[HSE06] monoclinic Ca3AlN3 (P21/c, monoclinic), (100) surface plane, terminated by Ca over Ca and N, from the bulk band edges: ionization energy = 2.71 eV